Computed values

[HSE06 on r2SCAN geometries] GaN (P63mc) with As on 2.78% of the N sites (1.2×10²¹ cm⁻³), periodic array of neutral dopants, at the undoped r2SCAN lattice, no spin-orbit coupling (remark: not checked against measurements): free-carrier-to-dopant ratio n_free/N_dop (carriers in host bands) = 0.00, calculated band gap of the pristine host = 3.199 eV, calculated minimum filled-to-empty band gap E_gap of the doped material across the Brillouin-zone sampling points = 2.625 eV